| Formula | Symmetry | System | Method | Remark | Result |
|---|---|---|---|---|---|
| monoclinic intermetallic Ag3In | C2/m | indium-site lead (PbIn), 1 in 8 | TM | - | electronic DOS in a window of about ±0.4 eV centered on the Fermi energy 0.313 states/eV per atom |
| MnTe4 | P4/mcc | - | DFT (PBEsol) | not the ground state | theoretical VBM–CBM gap 0.00 eV |
| trigonal ordered InSe0.875S0.125 | P3m1 | neutral sulfur on the selenium site (SSe) (site 5 of 7), 48-atom cell, from the pure elements | r²SCAN+D3(BJ) | - | formation enthalpy -0.18 eV |
| tetragonal tungsten hemiboride | I4/mcm | boron-site aluminum (AlB), 1 in 8 | DFT (r2SCAN) | - | unit cell dimension a 5.631 Å; c-axis lattice parameter 4.776 Å; average distance from the dopant site to its 10 nearest neighbors 2.461 Å; relative variation of the volume per atom 2.917 % |
| orthorhombic intermetallic Hf3Mo2Pd (010) | Cmmm | 13.7 Å film | r²SCAN+SOC | - | electronic DOS in a window of about ±0.2 eV centered on the Fermi energy 0.929 states/eV per atom |
| tetragonal Nb4WSi3 (niobium tungsten silicide) | I4/mcm | (101) facet, 11.2 Å film | hybrid DFT (HSE06) | doubtful: it includes the strain energy of another functional's geometry | surface energy 2.46 J m-2 |
| orthorhombic Mg2ZnS2Se (100) | Cmc21 | 6.0 Å film | r²SCAN+D4 | - | ionization potential (IP) 5.93 eV |
| trigonal dititanium nitride (10-11) | P-31m | 12.9 Å film | DFT (LDA) | - | electronic DOS in a window of about ±0.2 eV centered on the Fermi energy 0.929 states/eV per atom |